Simulation summary

* free pair of neutral germanium and iodine atoms, lowest electronic state found, relative to the separate atoms: scalar-relativistic r2SCAN (remark: not checked against measurements) interaction energy at a separation of 0.7 Å 819.4 eV, interaction energy at a separation of 0.8 Å 498.9 eV, interaction energy at a separation of 0.9 Å 305.4 eV, interaction energy at a separation of 1 Å 191.5 eV, interaction energy at a separation of 1.1 Å 123.7 eV, interaction energy at a separation of 1.2 Å 81.72 eV
* free pair of neutral arsenic and tellurium atoms, lowest electronic state found, relative to the separate atoms: scalar-relativistic MP2 (remark: not checked against measurements) interaction energy at a separation of 1.4 Å 35.40 eV, interaction energy at a separation of 1.5 Å 22.47 eV, interaction energy at a separation of 1.6 Å 13.56 eV, interaction energy at a separation of 1.8 Å 3.369 eV, interaction energy at a separation of 2 Å -1.002 eV, interaction energy at a separation of 2.2 Å -2.511 eV